First-principles data

| Formula | Symmetry | Functional | Result |
|---|---|---|---|
| beta-NaSn | - | r2SCAN | bulk modulus B0 19 GPa |
| BiTiSbO6 | P-31c, #163 | r2SCAN | 5s-projected electron count per Sb site in the occupied bands 0.7; centre of gravity of the occupied Sb 5s states with respect to the top of the valence band -8.31 eV; 5p-projected electron count per Sb site in the occupied bands 1.0; centre of gravity of the occupied Sb 5p states with respect to the top of the valence band -5.27 eV; 2p-projected electron count per O site in the occupied bands 5.0; centre of gravity of the occupied O 2p states with respect to the top of the valence band -3.13 eV |
| C10H22O2 | P21/c, #14 | r²SCAN+rVV10 | effective mass of electrons 3.40 mₑ |
| H2S | Pbcm | r²SCAN+rVV10 shifted to the HSE06 gap | lowest photon energy with direct absorption coefficient α_dir ≥ 1 μm⁻¹ 5.85 eV; computed absorption onset relative to the band gap 0.18 eV; lowest photon energy with direct absorption coefficient α_dir ≥ 10 μm⁻¹ 5.96 eV; direct optical absorption coefficient α at λ = 589 nm 0.00 per μm; theoretical maximum power conversion efficiency of a 0.5 μm thick solar cell from direct absorption 0.0 % |
| CaYCu4 | Imm2 | r2SCAN | resistivity × MFP, worst axis 16.9 ×10⁻¹⁶ Ω m² |
| CsAuBr2Cl | I4/mmm, #139 | r²SCAN+rVV10 | electric field gradient (EFG) Vzz at cesium nuclei -0.35 ×10²¹ V/m²; η of the EFG at Cs 0.00; size of the Cs NMR quadrupolar coupling CQ 0.029 MHz; highest zero-field quadrupole resonance frequency of the Cs nuclei 0.006 MHz; electric field gradient (EFG) Vzz at bromine nuclei 55.7 ×10²¹ V/m²; η of the EFG at Br 0.05 |
| NiRhSn2 | P-3m1 | r2SCAN | formation energy -0.3 eV/atom |
| Sr2AgUS5 | Cmc21, #36 | r²SCAN+rVV10 | 4d-projected electron count per Ag site in the occupied bands 9.8; centre of gravity of the occupied Ag 4d states with respect to the top of the valence band -3.47 eV; 6d-projected electron count per U site in the occupied bands 2.7; 5f-projected electron count per U site in the occupied bands 2.8; centre of gravity of the occupied U 5f states with respect to the top of the valence band -1.31 eV; 3p-projected electron count per S site in the occupied bands 4.8 |
| C16H16O7 | Fdd2 | r²SCAN+rVV10 shifted to the HSE06 gap | refractive index along the a axis at 589 nm 1.69; refractive index n along [010] at λ = 589 nm 1.65; n (E ∥ c, λ = 589 nm) 1.60 |
| LiSr2Pt4Si3 | P-4m2, #115 | r2SCAN | abs. cross section per particle volume (small sphere in water, 400–700 nm) 27 μm²/μm³; abs. cross section per particle volume (small sphere in water, 700–1350 nm) 7.2 μm²/μm³ |
| ScPt2Zn | Pmmn, #59 | r2SCAN | electric field gradient (EFG) Vzz at scandium nuclei 1.37 ×10²¹ V/m²; η of the EFG at Sc 0.06; size of the Sc NMR quadrupolar coupling CQ 7.26 MHz; highest zero-field quadrupole resonance frequency of the Sc nuclei 1.56 MHz; electric field gradient (EFG) Vzz at zinc nuclei 2.52 ×10²¹ V/m²; η of the EFG at Zn 0.44 |
| Ni5Zn2GaB2 | P4/mbm | r2SCAN | electronic DOS at the Fermi energy 0.40 per eV per atom |